{"compound": "RbHfTa16Bi2 intermetallic", "space_group": "P4mm", "method": "DFT (r2SCAN)", "density [g/cm³]": 14.71, "energy above competing phases [meV/atom]": 62, "cohesive energy [eV/atom]": 6.97, "states at Fermi level [per eV per atom]": 1.07}
{"compound": "Al3SbTe3", "space_group": "Pna21", "method": "r2SCAN+rVV10", "density [g/cm³]": 4.44, "energy above competing phases [meV/atom]": 16, "cohesive energy [eV/atom]": 3.49}
{"compound": "Cu12Al13Ge3O31(OH)", "space_group": "Pm", "method": "r2SCAN+U+rVV10", "density [g/cm³]": 5.05, "energy above competing phases [meV/atom]": 41}
{"compound": "zinc titanium nitride ZnTi6N4", "space_group": "Cmcm", "method": "DFT (r2SCAN)", "density [g/cm³]": 5.49, "energy above competing phases [meV/atom]": 25, "cohesive energy [eV/atom]": 5.96, "states at Fermi level [per eV per atom]": 0.46}
{"compound": "Ca3Pr22C8Br40", "space_group": "P-1", "method": "r2SCAN+rVV10", "density [g/cm³]": 4.95, "energy above competing phases [meV/atom]": 40}
{"compound": "Pt8CuAg15 intermetallic", "space_group": "Cm", "method": "r2SCAN+rVV10", "density [g/cm³]": 14.00, "energy above competing phases [meV/atom]": 70, "cohesive energy [eV/atom]": 4.19, "states at Fermi level [per eV per atom]": 0.29}
{"compound": "Zn2GaO2N", "space_group": "Cmc21", "method": "DFT (r2SCAN)", "density [g/cm³]": 5.85, "energy above competing phases [meV/atom]": 6, "cohesive energy [eV/atom]": 4.02}
{"compound": "Na3Ge3SbSi2O14", "space_group": "P321", "method": "DFT (r2SCAN)", "density [g/cm³]": 4.05, "energy above competing phases [meV/atom]": 26, "cohesive energy [eV/atom]": 5.05}
{"compound": "K2BaAu4", "space_group": "Immm", "method": "DFT (r2SCAN)", "density [g/cm³]": 7.78, "cohesive energy [eV/atom]": 3.00, "states at Fermi level [per eV per atom]": 0.40}
{"compound": "Li4Cd2SnGeO8", "space_group": "Pm", "method": "DFT (r2SCAN)", "density [g/cm³]": 4.88, "cohesive energy [eV/atom]": 4.24}
{"compound": "ordered GeTe0.2Se0.8", "space_group": "Cm", "method": "DFT (r2SCAN)", "density [g/cm³]": 5.40, "cohesive energy [eV/atom]": 3.31}
{"compound": "nickel antimonide Ni2Sb", "space_group": "P4/nmm", "method": "DFT (r2SCAN)", "density [g/cm³]": 9.26, "cohesive energy [eV/atom]": 4.07, "states at Fermi level [per eV per atom]": 0.688}
{"compound": "LiNi4CrO6", "space_group": "C2/m", "method": "r2SCAN+U+rVV10", "density [g/cm³]": 6.05, "energy above competing phases [meV/atom]": 16}
{"compound": "cesium potassium molybdenum oxide CsKMo3O10", "space_group": "Pnma", "method": "r2SCAN+U+rVV10", "density [g/cm³]": 4.30, "energy above competing phases [meV/atom]": 18}
{"compound": "niobium arsenide NbAs", "space_group": "Pmmn", "method": "DFT (r2SCAN)", "density [g/cm³]": 8.00, "energy above competing phases [meV/atom]": 42, "cohesive energy [eV/atom]": 5.40, "states at Fermi level [per eV per atom]": 0.28, "expt.": "NbAs (tetragonal, I41md): density 7.93 g/cm³"}
{"compound": "barium iron tantalum oxide Ba2FeTaO6", "space_group": "Fm-3m", "method": "r2SCAN+U", "density [g/cm³]": 7.54, "energy above competing phases [meV/atom]": -44}
{"compound": "thorium telluride ThTe", "space_group": "Fm-3m", "method": "DFT (r2SCAN)", "density [g/cm³]": 9.46, "cohesive energy [eV/atom]": 5.27, "states at Fermi level [per eV per atom]": 0.811, "expt.": "ThTe (CsCl type, Pm-3m): density 10.63 g/cm³ (X-ray density)"}
{"compound": "V2Ru intermetallic", "space_group": "I4/mmm", "method": "DFT (r2SCAN)", "density [g/cm³]": 8.52, "energy above competing phases [meV/atom]": -10, "cohesive energy [eV/atom]": 5.59, "states at Fermi level [per eV per atom]": 0.67}
{"compound": "Na2Mg2Zr8Cd3N4", "space_group": "P3m1", "method": "DFT (r2SCAN)", "density [g/cm³]": 5.49, "cohesive energy [eV/atom]": 4.74, "states at Fermi level [per eV per atom]": 0.349}
{"compound": "TmIr4B4", "space_group": "P42/n", "method": "DFT (r2SCAN)", "density [g/cm³]": 14.35, "energy above competing phases [meV/atom]": -7, "states at Fermi level [per eV per atom]": 0.23}
{"compound": "BaFe3Ga3 intermetallic", "space_group": "P21/m", "method": "DFT (PBEsol)", "density [g/cm³]": 7.01, "energy above competing phases [meV/atom]": 174, "states at Fermi level [per eV per atom]": 0.70}
{"compound": "BaPd2Pt6HgSi8", "space_group": "P1", "method": "DFT (PBEsol)", "density [g/cm³]": 10.08, "energy above competing phases [meV/atom]": 46, "states at Fermi level [per eV per atom]": 0.17}
{"compound": "hafnium zirconium germanide HfZr4Ge3", "space_group": "I4/mcm", "method": "DFT (PBEsol)", "density [g/cm³]": 8.35, "energy above competing phases [meV/atom]": 42, "states at Fermi level [per eV per atom]": 0.53}
{"compound": "CuHgBeAlTe4", "space_group": "I-4", "method": "DFT (r2SCAN)", "density [g/cm³]": 6.06, "energy above competing phases [meV/atom]": 9, "cohesive energy [eV/atom]": 2.97}
{"compound": "Li2Ni2B", "space_group": "P4/mbm", "method": "DFT (r2SCAN)", "density [g/cm³]": 4.32, "energy above competing phases [meV/atom]": 27, "cohesive energy [eV/atom]": 3.92, "states at Fermi level [per eV per atom]": 0.21}
{"compound": "titanium nitride Ti16N19", "space_group": "Pmm2", "system": "spin-restricted", "method": "DFT (r2SCAN)", "density [g/cm³]": 4.38, "cohesive energy [eV/atom]": 6.45, "states at Fermi level [per eV per atom]": 0.353}
{"compound": "lanthanum hafnium nitride LaHf2N3", "space_group": "Immm", "method": "DFT (PBEsol)", "density [g/cm³]": 10.66, "energy above competing phases [meV/atom]": 66, "states at Fermi level [per eV per atom]": 0.27}
{"compound": "RbBaHfTaO6", "space_group": "Cmcm", "method": "DFT (r2SCAN)", "density [g/cm³]": 7.55, "energy above competing phases [meV/atom]": 53, "cohesive energy [eV/atom]": 6.64}
{"compound": "Sm4Re3Al5 intermetallic", "space_group": "P21", "method": "DFT (r2SCAN)", "density [g/cm³]": 8.99, "energy above competing phases [meV/atom]": 40, "states at Fermi level [per eV per atom]": 0.66}
{"compound": "Y3Bi(CN2)6", "space_group": "R3", "method": "DFT (r2SCAN)", "density [g/cm³]": 3.25, "energy above competing phases [meV/atom]": 65, "cohesive energy [eV/atom]": 5.99}
{"compound": "Ag3Zn2Al intermetallic", "space_group": "P21/m", "method": "DFT (r2SCAN)", "density [g/cm³]": 8.44, "cohesive energy [eV/atom]": 2.56, "states at Fermi level [per eV per atom]": 0.248}
{"compound": "Ag2SiS3", "space_group": "Cc", "method": "r2SCAN+rVV10", "density [g/cm³]": 4.66, "energy above competing phases [meV/atom]": 1, "cohesive energy [eV/atom]": 3.86, "expt.": "Ag2SiS3 (monoclinic, P21/c): density 4.3988 g/cm³ (calculated from X-ray cell)"}